First-principles data

According to DFT (LDA), ZnGeTe2 (P4/mmm) has an electronic density of states near the Fermi level (within about 0.2 eV) of 0.333 states/eV per atom and an average vF of 4.766 10⁵ m/s.